CeNF in P4/nmm, tetragonal
functional: the Bethe-Salpeter equation (on r2SCAN's bands)
Bethe-Salpeter binding energy E_b of the first singlet exciton: 0.437 eV
energy of the first bright exciton relative to the lowest singlet exciton: 0.000 meV
total oscillator strength density of the lowest-lying bright exciton: 1.70 per nm³
oscillator strength of the first bright exciton along its strongest polarization direction: 2.5 per nm³
energy of the lowest singlet exciton relative to the lowest triplet: 75.3 meV

Tl2TeO3 in Cm, monoclinic
functional: r²SCAN
magnetic moment per atom: 0.0 μB per atom